Computed values

Q: What does rev-vdW-DF2 give for Al-terminated Al3Ta(110) with 17.2 Al per nm² preadsorbed plus adsorbed atomic Ta (1.4 nm² cell) (remark: the surface itself rearranges; an adsorbed state may be short-lived)?
A: The nearest-neighbour Ta_ads–Al_surf distance is 2.60 angstrom.